Calculated properties

Crystal, Space group, Functional, Remark, Electron effective mass [m_e]
HfAuAl, "F-43m, cubic", DFT-PBEsol, -, 0.31
CuNbO3, R-3, DFT-PBEsol, doubtful, 2.17
CuGa3P2Te2, "P-4m2, tetragonal", DFT-PBEsol, doubtful: the gap is so narrow that the bands may be inverted, 0.08
Ba2Lu2O5, "P4/mmm, tetragonal", DFT (LDA), -, 0.66